Computed values

With r²SCAN+rVV10, we obtain for a TiNbMo2(010) slab (space group #44) (film thickness 6.6 Å) a density of electronic states g(E) within roughly 0.2 eV on either side of the Fermi level of 1.230 states/eV per atom.
With r2SCAN, we obtain for a LuBa2Cu3O6(101) slab (space group #123) (film thickness 7.2 Å) a density of electronic states g(E) within roughly 0.2 eV on either side of the Fermi level of 0.404 states/eV per atom.
With PBEsol, we obtain for FeCoB2 (space group #31) a density of electronic states g(E) within roughly 0.2 eV on either side of the Fermi level of 0.612 states/eV per atom, a spin polarization around the Fermi energy of -69.44 % and a maximum local spin moment of 1.118 Bohr magnetons.
With PBE+SOC, we obtain for a (001) film of Au (about 12 Å thick, with Ta for the outermost Au) a density of electronic states g(E) within roughly 0.2 eV on either side of the Fermi level of 1.214 states/eV per atom.
With WC, we obtain for TeSe (space group #123) a density of electronic states g(E) within roughly 0.2 eV on either side of the Fermi level of 0.603 states/eV per atom.
Calculations on a RuCoAl2(110) slab (space group #123) (film thickness 8.2 Å) with PBEsol yield a density of electronic states g(E) within roughly 0.2 eV on either side of the Fermi level of 0.948 states/eV per atom.
With r2SCAN, we obtain for GeSi3C3Sn (space group #156) a density of electronic states g(E) within roughly 0.2 eV on either side of the Fermi level of 0.147 states/eV per atom.
With r2SCAN, we obtain for omega-phase titanium a density of electronic states g(E) within roughly 0.2 eV on either side of the Fermi level of 0.794 states/eV per atom and a mean Fermi velocity ⟨v_F⟩ of 2.185 10⁵ m/s.
With LDA, we obtain for CdI2-type ferrous chloride a density of electronic states g(E) within roughly 0.2 eV on either side of the Fermi level of 0.827 states/eV per atom, a mean Fermi velocity ⟨v_F⟩ of 1.382 10⁵ m/s, a spin polarization around the Fermi energy of -100 % and a maximum local spin moment of 3.386 Bohr magnetons. As measured, FeCl2 (rhombohedral, R-3m) has an ordered moment of 4.5 μB (for Fe, neutron diffraction).
Calculations on the (010) surface of MgCuAl2 (space group Cmcm) (4.6 Å film) with PBE+D4 (remark: doubtful) yield a density of electronic states g(E) within roughly 0.2 eV on either side of the Fermi level of 0.459 states/eV per atom.
With PBEsol, we obtain for a WMoSi4(010) slab (space group #65) (film thickness 11.8 Å) a density of electronic states g(E) within roughly 0.2 eV on either side of the Fermi level of 0.414 states/eV per atom.
Calculations on Mg3Sc (space group #221) with r2SCAN yield a density of electronic states g(E) within roughly 0.2 eV on either side of the Fermi level of 0.805 states/eV per atom and a mean Fermi velocity ⟨v_F⟩ of 4.804 10⁵ m/s.
Calculations on a Ru2CoSn(110) slab (space group #225) (film thickness 4.3 Å) with PBE yield a density of electronic states g(E) within roughly 0.2 eV on either side of the Fermi level of 1.529 states/eV per atom, a spin polarization around the Fermi energy of -3.56 % and a maximum local spin moment of 1.560 Bohr magnetons.
With LDA, we obtain for a TiNbO4(100) slab (space group #119) (film thickness 7.8 Å) a density of electronic states g(E) within roughly 0.2 eV on either side of the Fermi level of 0.189 states/eV per atom.
Calculations on the (001) surface of TiB (titanium monoboride) (space group #62) (film thickness 6.7 Å) with LDA yield a density of electronic states g(E) within roughly 0.2 eV on either side of the Fermi level of 0.810 states/eV per atom.
With PBE, we obtain for the (10-10) surface of TiPdGe (space group P-62m) (15.1 Å film) a density of electronic states g(E) within roughly 0.2 eV on either side of the Fermi level of 0.722 states/eV per atom.
Calculations on the (100) surface of TiSi (titanium monosilicide) (space group #65) (film thickness 7.2 Å) with PBEsol yield a density of electronic states g(E) within roughly 0.2 eV on either side of the Fermi level of 0.685 states/eV per atom.
Calculations on the (010) surface of MoGeSi (space group P21/m) (6.8 Å film) with PBEsol yield a density of electronic states g(E) within roughly 0.2 eV on either side of the Fermi level of 0.373 states/eV per atom.
With PBEsol, we obtain for Ta2AsP (space group Imm2) a density of electronic states g(E) within roughly 0.2 eV on either side of the Fermi level of 0.140 states/eV per atom.
With LDA, we obtain for a 2D sheet of InPN2 (space group #156) (N = 2 layers) a density of electronic states g(E) within roughly 0.2 eV on either side of the Fermi level of 0.215 states/eV per atom.
Calculations on a (001)-cut slab of NbC (niobium carbide) (approx. thickness 11 Å, Ti instead of the outermost Nb) with PBEsol yield a density of electronic states g(E) within roughly 0.2 eV on either side of the Fermi level of 0.419 states/eV per atom.
Calculations on the (0001) surface of Pt2Bi3Sb (space group R-3) (11.9 Å film) with LDA yield a density of electronic states g(E) within roughly 0.2 eV on either side of the Fermi level of 0.614 states/eV per atom.
With r2SCAN, we obtain for a NbW2Mo(010) slab (space group #35) (film thickness 6.7 Å) a density of electronic states g(E) within roughly 0.2 eV on either side of the Fermi level of 0.898 states/eV per atom.
With LDA, we obtain for a sheet of FeGa2S4 (space group P-3m1) (1 layer) a density of electronic states g(E) within roughly 0.2 eV on either side of the Fermi level of 0.667 states/eV per atom, a spin polarization around the Fermi energy of -47.51 % and a maximum local spin moment of 3.067 Bohr magnetons.
With r2SCAN, we obtain for a Nb2AsP(010) slab (space group #44) (film thickness 8.5 Å) a density of electronic states g(E) within roughly 0.2 eV on either side of the Fermi level of 0.653 states/eV per atom.
With revPBE, we obtain for a (0001) film of VSi2 (about 8 Å thick, with Ta for the outermost V) a density of electronic states g(E) within roughly 0.2 eV on either side of the Fermi level of 0.699 states/eV per atom.
Calculations on InAlPSb (space group #160) with rev-vdW-DF2 yield a density of electronic states g(E) within roughly 0.2 eV on either side of the Fermi level of 0.074 states/eV per atom.
With LDA, we obtain for Ag (silver) a density of electronic states g(E) within roughly 0.2 eV on either side of the Fermi level of 0.273 states/eV per atom and a mean Fermi velocity ⟨v_F⟩ of 14.02 10⁵ m/s.
With PBE+D3(BJ), we obtain for a 2D sheet of Ti3SnSe8 (space group #164) (N = 2 layers) (remark: doubtful) a density of electronic states g(E) within roughly 0.2 eV on either side of the Fermi level of 0.209 states/eV per atom.
With r²SCAN+D3(BJ), we obtain for PdPtSTe (space group #160) a density of electronic states g(E) within roughly 0.2 eV on either side of the Fermi level of 0.528 states/eV per atom and a mean Fermi velocity ⟨v_F⟩ of 6.439 10⁵ m/s.
With LDA, we obtain for an AuCuSn2(010) slab (space group #44) (film thickness 5.3 Å) a density of electronic states g(E) within roughly 0.2 eV on either side of the Fermi level of 0.596 states/eV per atom.
With rSCAN, we obtain for a Mg3Au(0001) slab (space group #194) (film thickness 17.1 Å) a density of electronic states g(E) within roughly 0.2 eV on either side of the Fermi level of 0.326 states/eV per atom.